First-principles data

Fe6Mn (#187), (10-12) surface plane; r2SCAN; surface energy: 2.0 J/m²
B5CSi (#12), (22-1) surface plane; r2SCAN; surface energy: 3.1 J/m²
Co9Si (#166), (11-20) surface plane; r2SCAN; surface energy: 2.3 J/m²
hcp iron, (21-30) surface plane; r2SCAN (remark: perhaps lowered by a distortion); surface energy: 1.8 J/m²; vs experiment: Fe (phase not stated): mean surface energy = 2 J/m² (high temperature, creep of wires)
BaBi2CdIn (#194), (10-12) surface plane; r2SCAN+rVV10 (remark: perhaps lowered by a distortion); surface energy: 0.6 J/m²
Fe2MnNi3O8 (#74), (001) surface plane; r2SCAN+U (remark: may be polar); surface energy: 1.6 J/m²
GaInS3 (#9), (31-1) surface plane; r2SCAN+rVV10; surface energy: 0.6 J/m²
gallium vanadate (GaVO4) (#152), (10-11) surface plane; r2SCAN; surface energy: 0.8 J/m²
MnO2Sr (#156), (20-21) surface plane; r2SCAN+U; surface energy: 0.7 J/m²
wurtzite lithium bromide (#186), (10-10) surface plane; r2SCAN; surface energy: 0.2 J/m²
HgSe2 (#205), (100) surface plane; r2SCAN+rVV10; surface energy: 0.3 J/m²
full-Heusler AlCo2Mn, (331) surface plane; r2SCAN; surface energy: 2.5 J/m²
O6PbTeTi (#163), (0001) surface plane, another cut; r2SCAN (remark: may be polar); surface energy: 1.2 J/m²
Rh2Sb3Y3 (#139), (001) surface plane; r2SCAN; surface energy: 0.6 J/m²
AgCsI2 (#36), (130) surface plane; r2SCAN (remark: perhaps lowered by a distortion); surface energy: 0.1 J/m²
Cu2MgSiTe4 (#121), (102) surface plane; r2SCAN; surface energy: 0.4 J/m²
MgMn2Zn (#216), (111) surface plane; r2SCAN; surface energy: 1.4 J/m²
GaNi5Ti6 (#2), (001) surface plane; r2SCAN; surface energy: 1.9 J/m²
Ni4Pd (#8), (312) surface plane; r2SCAN+rVV10; surface energy: 2.2 J/m²
Ca2Fe6O11 (#166), (0001) surface plane; r2SCAN; surface energy: 0.8 J/m²
Hf11N12 (#166), (10-11) surface plane; r2SCAN; surface energy: 2.0 J/m²
Sn2V (#70), (001) surface plane; PBEsol; surface energy: 1.2 J/m²
CrNiSi4Sm2 (#59), (105) surface plane; r2SCAN; surface energy: 1.4 J/m²
RhV4 (#12), (010) surface plane; r2SCAN; surface energy: 2.8 J/m²